Relaxed structures from a DFT study of the aqueous equilibrium [Ce(C4H5O6)(H2O)6]²⁺ ⇌ [Ce(C4H4O6)(H2O)6]⁺ + H⁺; ligand, in any protonation state: L-tartrate

They can include metastable forms and fragments. Learned potentials proposed many of the starting structures.

A dissolved species with 12 outer waters (4 C, 1 Ce, 45 H and 26 O atoms, charge +2, doublet), relaxed in B3LYP-D4 in a continuum of water:
76
pbc="F F F"
Ce -0.107 0.965 0.061
O 0.895 -1.06 1.212
C 1.835 -1.873 0.977
O 2.812 -1.674 0.216
C 1.781 -3.222 1.712
O 2.714 -4.132 1.188
C 0.339 -3.808 1.726
O -0.481 -2.995 2.531
C -0.228 -3.959 0.314
O -1.048 -3.179 -0.164
O 0.265 -4.979 -0.341
H 2.007 -3.006 2.773
H 0.39 -4.808 2.18
O -2.524 1.991 -0.434
O -1.938 -0.712 0.743
O 1.792 1.743 1.682
O -0.006 3.553 0.449
O -1.026 1.526 2.462
O 2.255 0.625 -1.049
O -0.473 -0.867 -1.849
O 0.065 2.126 -2.302
H 3.262 -3.63 0.556
H -0.293 -2.066 2.275
H -0.075 -5.009 -1.301
H -2.696 2.702 0.228
H -2.586 2.391 -1.328
H -1.651 -1.627 0.536
H -2.813 -0.613 0.312
H 2.238 2.451 1.174
H 2.529 1.112 1.87
H 0.414 4.065 -0.281
H -0.845 3.991 0.675
H -1.507 0.846 3.007
H -0.251 1.79 2.982
H 2.58 -0.205 -0.611
H 2.176 0.406 -2.002
H -1.345 -0.719 -2.294
H -0.55 -1.741 -1.424
H -0.825 2.301 -2.694
H 0.518 1.538 -2.942
O -2.884 -0.333 -3.038
H -3.527 -0.371 -2.29
H -3.224 -0.93 -3.722
O -0.535 -5.144 -2.816
H 0.082 -4.698 -3.419
H -1.386 -4.698 -2.959
O 1.434 4.475 -1.714
H 2.249 4.126 -1.295
H 1.01 3.677 -2.101
O -2.556 3.689 1.686
H -3.312 3.974 2.219
H -2.112 2.964 2.186
O -2.339 -0.215 4.045
H -2.689 -1.069 3.691
H -3.091 0.207 4.485
O -2.491 2.37 -3.153
H -2.732 1.428 -3.319
H -2.874 2.899 -3.868
O 4.077 0.233 2.042
H 3.951 -0.437 1.346
H 4.716 0.88 1.669
O -4.227 -0.074 -0.684
H -5.159 -0.005 -0.429
H -3.822 0.818 -0.546
O -3.158 -2.693 3.089
H -2.256 -2.958 2.797
H -3.657 -2.572 2.267
O 5.749 2.247 0.987
H 6.501 1.966 0.442
H 6.131 2.842 1.652
O 3.383 3.027 -0.324
H 3.089 2.147 -0.657
H 4.268 2.868 0.067
O 1.391 0.043 -3.586
H 1.661 -0.369 -4.42
H 0.734 -0.553 -3.157

A dissolved species with 12 outer waters (4 C, 1 Ce, 41 H and 24 O atoms, charge +2, doublet), relaxed in B3LYP-D4 in a continuum of water:
70
pbc="F F F"
Ce 0.398 -0.585 -1.164
O 1.363 0.275 -3.279
C 1.835 1.461 -3.323
O 2.037 2.127 -4.352
C 2.122 2.106 -1.949
O 2.353 1.057 -1.025
C 0.861 2.88 -1.506
O -0.172 1.928 -1.409
C 1.11 3.593 -0.173
O 0.416 3.208 0.884
O 1.935 4.486 -0.083
H 2.984 2.782 -2.018
H 0.627 3.66 -2.247
O -0.774 -1.94 -2.984
O 2.146 -2.417 -1.552
O -1.556 1.463 1.243
O -2.146 -0.024 -1.033
O -0.828 -2.369 0.249
O 1.443 -0.47 1.204
H 3.1 -2.108 -1.538
H -2.266 2.139 1.299
H 1.148 -0.941 2.02
H -2.724 -0.827 -1.06
H -0.135 -2.536 -3.454
H -1.134 -1.923 1.078
H -1.081 2.319 -1.546
H -1.812 0.926 0.459
H -1.496 -2.505 -2.668
H 1.574 0.454 1.475
H 2.944 1.349 -0.262
H -1.664 -2.594 -0.217
H -2.582 0.696 -1.527
H 2.094 -3.144 -0.911
H -0.26 2.471 0.759
O -5.245 -2.774 0.944
H -4.885 -2.435 1.805
H -6.045 -2.252 0.78
O -1.692 -1.024 2.507
H -0.898 -1.194 3.057
H -1.639 -0.081 2.231
O -2.679 2.659 -1.697
H -3.031 3.034 -0.855
H -2.964 3.256 -2.405
O -3.465 3.457 0.838
H -4.397 3.339 1.08
H -3.244 4.361 1.116
O 3.96 1.734 0.93
H 4.271 0.831 1.152
H 3.397 1.994 1.698
O -3.356 -2.439 -0.947
H -3.667 -2.874 -1.755
H -4.078 -2.564 -0.272
O 4.208 -1.021 1.231
H 4.489 -1.589 1.964
H 3.225 -0.994 1.263
O 4.636 -1.512 -1.416
H 4.639 -1.37 -0.438
H 5.315 -2.183 -1.583
O 0.769 -1.7 3.566
H 0.917 -2.657 3.628
H 1.201 -1.322 4.349
O 1.297 -3.318 -4.038
H 1.244 -4.285 -4.079
H 1.749 -3.116 -3.187
O -4.178 -1.832 3.266
H -4.086 -2.518 3.945
H -3.253 -1.548 3.056
O 2.239 2.463 2.973
H 1.891 1.72 3.489
H 1.494 2.756 2.415

A dissolved species with 12 outer waters (4 C, 1 Ce, 41 H and 24 O atoms, charge +2, doublet), relaxed in B3LYP-D4 in a continuum of water:
70
pbc="F F F"
Ce -0.179 -0.952 -0.116
O 1.144 -0.133 -2.027
C 1.801 0.956 -2.105
O 2.391 1.367 -3.121
C 1.866 1.817 -0.832
O 1.142 1.207 0.214
C 1.299 3.223 -1.102
O -0.065 3.166 -1.458
C 1.446 4.069 0.164
O 0.305 4.489 0.691
O 2.516 4.332 0.681
H 2.929 1.915 -0.561
H 1.899 3.706 -1.889
O -1.959 -1.846 -1.729
O 0.691 -3.274 -0.958
O -0.944 0.18 2.095
O -1.633 0.964 -0.989
O -1.04 -2.815 1.514
O 1.982 -1.458 1.162
H 1.271 -3.134 -1.749
H -0.56 1.032 2.415
H 1.972 -2.347 1.577
H -2.354 1.14 -0.349
H -1.911 -2.825 -1.829
H -1.19 -2.519 2.438
H -0.192 3.445 -2.415
H -0.992 -0.411 2.881
H -2.842 -1.68 -1.319
H 2.209 -0.791 1.841
H 1.684 1.159 1.051
H -1.874 -3.27 1.23
H -1.108 1.793 -1.082
H 1.222 -3.708 -0.262
H -0.421 4.197 0.09
O 1.967 -2.469 -3.207
H 1.741 -1.549 -2.931
H 2.936 -2.495 -3.236
O -0.355 3.844 -3.981
H -0.008 3.086 -4.521
H -1.288 3.93 -4.228
O -4.274 -1.5 -0.274
H -5.14 -1.345 -0.681
H -4.077 -0.699 0.273
O 1.394 -4.082 1.637
H 0.444 -3.835 1.724
H 1.546 -4.831 2.232
O -3.331 -3.928 0.584
H -3.919 -4.415 1.18
H -3.813 -3.106 0.324
O -3.441 0.704 1.099
H -2.615 0.531 1.614
H -3.989 1.292 1.639
O -1.671 -4.616 -1.596
H -2.233 -4.567 -0.795
H -0.779 -4.325 -1.304
O 4.485 2.62 1.787
H 4.938 3.136 2.471
H 3.91 3.264 1.325
O 2.429 0.977 2.515
H 3.225 1.548 2.382
H 1.763 1.537 2.966
O 0.142 2.507 3.089
H -0.244 2.826 3.919
H 0.096 3.26 2.475
O -1.205 -1.721 4.051
H -2.011 -1.72 4.591
H -0.482 -1.934 4.663
O 0.724 1.694 -5.277
H 1.235 1.915 -6.07
H 1.396 1.473 -4.59
